First-principles data

At the optB88-vdW//rev-vdW-DF2 level, HCHO(ads) → HCO(ads) + H(ads) on Mo(110) at a C6H6 precoverage of 1.7 nm⁻² (1.75 nm² surface supercell) (remark: the same calculation in rev-vdW-DF2 missed its lab check on clean surfaces' barriers; the clean surface's cell may differ in width) shows an energy of the transition state less that on the clean surface, both relative to the gas of -0.03 eV.
According to rev-vdW-DF2, the surface reaction SiH3Cl* → SiH3* + Cl* on silicon-terminated tetragonal MoSi2(112) precovered with 9.7 CO/nm² (1.24 nm² surface supercell) (remark: this method missed its lab check on clean surfaces' barriers; the layer has a lower arrangement that the search missed; the surface itself rearranges; counts from the reactant's rearranged layer; the top may be too high, as its layer is in a higher form than the reactant's; may include a further rebuilding of the surface; only an estimate, as no saddle converged; it binds differently on the clean surface) has an energy of the transition state less that on the clean surface, both relative to the gas of 1.61 eV.
According to optB88-vdW//rev-vdW-DF2, the step Ir(CH2CHCH2)(CO)3* + O* → Ir(CH2CHCH2)(CO)2* + CO2* on Ir(211) with a preadsorbed O coverage of 7.7 nm⁻² (1.82 nm² surface supercell) (remark: the same calculation in rev-vdW-DF2 missed its lab check on clean surfaces' barriers; the barrier may be too high, as the path starts above the reactants' lowest state; a lower path, on which other bonds change too, may exist; the clean surface's cell may differ in width) has an energy of the transition state less that on the clean surface, both relative to the gas of 3.36 eV.
According to RPBE//rev-vdW-DF2, the reaction Ru(MeCp)2* → Ru(cyclo[C(CH2)CHCHCHCH])(MeCp)* + H* on Ru(0001) precovered with 7.5 O per nm² (1.59 nm² surface supercell) (remark: the barrier may be too high, as the path starts above the reactants' lowest state) has an energy of the transition state less that on the clean surface, both relative to the gas of 0.45 eV.
At the r2SCAN+rVV10//rev-vdW-DF2 level, the elementary step HCOOH* → COOH* + H* on EtCp-covered Rh(211) (1.7 EtCp nm⁻²) (1.78 nm² surface supercell) (remark: the same calculation in rev-vdW-DF2 missed its lab check on clean surfaces' barriers; the slab's lower magnetic state isn't used; the clean surface's cell may differ in width) shows an energy of the transition state less that on the clean surface, both relative to the gas of 0.01 eV.
At the RPBE//rev-vdW-DF2 level, the reaction SiHCl3* → SiCl3* + H* on Ni/Si-terminated NiSi(111) precovered with 1.9 (EtCp) per nm² (1.54 nm² cell) (remark: the saddle is mainly another motion than the bond's breaking; the clean surface's cell may differ in width) shows an energy of the transition state less that on the clean surface, both relative to the gas of -0.05 eV.
According to rev-vdW-DF2, SiH3Cl(a) → SiH3(a) + Cl(a) on Si-terminated NbSi2(10-12) predosed to a coverage of 16.3 F atoms/nm² (1.53 nm² surface supercell) (remark: this method missed its lab check on clean surfaces' barriers; the layer has a lower arrangement that the search missed; the barrier may be too high, as the path starts above the reactants' lowest state; the saddle has no imaginary mode on a rigid slab; the surface itself rearranges; the layer rearranges into a higher form than its reference, and a lower one may exist; may include a further rebuilding of the surface; it binds differently on the clean surface) has an energy of the transition state less that on the clean surface, both relative to the gas of 3.91 eV.
At the rev-vdW-DF2 level, AlH(CH3)2* dissociation to Al(CH3)2* + H* on the (100) face of Al-terminated RuAl carrying 11.2 CO per nm² (1.07 nm² surface supercell) (remark: this method missed its lab check on clean surfaces' barriers; the surface itself rearranges; the layer rearranges into a higher form than its reference, and a lower one may exist; it binds differently on the clean surface) shows an energy of the transition state less that on the clean surface, both relative to the gas of 2.04 eV.
According to RPBE//rev-vdW-DF2, the Co(CH2CHCH2)(CO)3* → Co(CH2CHCH2)(CO)2* + CO* step on a mixed Co/Si-terminated CoSi(100) slab carrying 2.6 co-adsorbed CH2CHCH2 per nm² (1.56 nm² surface supercell) (remark: the barrier may be too high, as the path starts above the reactants' lowest state; the clean surface's value is doubtful) has an energy of the transition state less that on the clean surface, both relative to the gas of 2.00 eV.
At the rev-vdW-DF2 level, the reaction Ni(EtCp)2* → Ni(EtCp)* + (EtCp)* on Al/Ni-terminated NiAl(110) precovered with 12.2 Al per nm² (1.64 nm² cell) (remark: this method missed its lab check on clean surfaces' barriers; DFT didn't follow the whole path; it binds differently on the clean surface; the clean surface's value is doubtful) shows an energy of the transition state less that on the clean surface, both relative to the gas of -0.47 eV.
At the rev-vdW-DF2 level, Al(CH3)2Cl* → Al(CH3)2* + Cl* on Al-terminated Al3Ti(110) with 10.0 Cl nm⁻² preadsorbed (1.4 nm² surface supercell) (remark: this method missed its lab check on clean surfaces' barriers; the surface itself rearranges; counts from the reactant's rearranged layer; may include a further rebuilding of the surface; the clean surface's value is doubtful) shows an energy of the transition state less that on the clean surface, both relative to the gas of 3.54 eV.
At the rev-vdW-DF2 level, the reaction Ti(N(CH3)2)2Cl2* → Ti(CH3NCH2)(N(CH3)2)Cl2* + H* on Si-terminated C54-TiSi2(111) precovered with 3.7 N(CH3)2 per nm² (1.36 nm² surface supercell) (remark: this method missed its lab check on clean surfaces' barriers; it binds differently on the clean surface) shows an energy of the transition state less that on the clean surface, both relative to the gas of 1.64 eV.
According to rev-vdW-DF2, the reaction NiCp(NO)* → Ni(cyclo[CCHCHCHCH])(NO)* + H* on Ni-terminated δ-Ni2Si(100) (axes b < a < c) precovered with 15.3 Si per nm² (1.05 nm² surface supercell) (remark: this method missed its lab check on clean surfaces' barriers; a lower path, on which other bonds change too, may exist; it binds differently on the clean surface) has an energy of the transition state less that on the clean surface, both relative to the gas of 1.64 eV.
At the r2SCAN+rVV10//rev-vdW-DF2 level, the reaction Al(C2H5)3* → Al(C2H5)2* + C2H5* on Al/Sc-terminated Al3Sc(111) precovered with 2.5 (MeCp) per nm² (2.03 nm² cell) (remark: the same calculation in rev-vdW-DF2 missed its lab check on clean surfaces' barriers; the layer rearranges into a higher form than its reference, and a lower one may exist; may include a further rebuilding of the surface; it binds differently on the clean surface; the clean surface's cell may differ in width) shows an energy of the transition state less that on the clean surface, both relative to the gas of 1.43 eV.
At the RPBE//rev-vdW-DF2 level, the reaction Al(CH3)3* → Al(CH3)2* + CH3* on Al-terminated γ-TiAl(110) precovered with 8.8 Cl per nm² (1.37 nm² surface supercell) (remark: the layer has a lower arrangement that the search missed; the surface itself rearranges; counts from the reactant's rearranged layer; the search may have missed a lower arrangement of the layer; may include a further rebuilding of the surface; the layer is metastable; it binds differently on the clean surface) shows an energy of the transition state less that on the clean surface, both relative to the gas of 0.91 eV.
According to rev-vdW-DF2, SiH2I2(a) → SiH2I(a) + I(a) on Si-terminated Mo3Si(110) predosed to a coverage of 7.4 Br atoms/nm² (1.35 nm² surface supercell) (remark: this method missed its lab check on clean surfaces' barriers; the layer rearranges into a higher form than its reference, and a lower one may exist; it binds differently on the clean surface) has an energy of the transition state less that on the clean surface, both relative to the gas of 2.93 eV.